| Crystal | Space group | Case | Functional | Remark | Result |
|---|---|---|---|---|---|
| TaFe4Au | F-43m | neutral Au vacancy, 24-atom cell, from the pure elements | GGA-PBEsol | - | energy of formation 3.00 eV |
| VW2TaS8 | P3m1 | neutral S vacancy (site 2 of 8), 36-atom cell | rVV10 | doubtful | M<sub>tot</sub> per cell 1.402 μ_B |
| Cu<sub>7</sub>Ge | Fm-3m | neutral Ge<sub>Cu</sub> defect (next to 12 Cu), 32-atom cell | OFR2 | - | average DOS within approximately ±0.4 eV of the Fermi level 0.312 states/eV per atom |
| AlGaPbBr<sub>6</sub> | R3 | - | r2SCAN+D3(BJ) | - | directional harmonic mean hole mass ⟨1/m<sub>h</sub>*⟩⁻¹ 1.183 m_e; polycrystalline shear modulus in the Voigt-Reuss-Hill approximation 4.70 GPa; Young's modulus (Voigt–Reuss–Hill average) 12.06 GPa; elastic constant C<sub>11</sub> 20.18 GPa; elastic constant C<sub>12</sub> 6.45 GPa; elastic constant C<sub>13</sub> 3.28 GPa |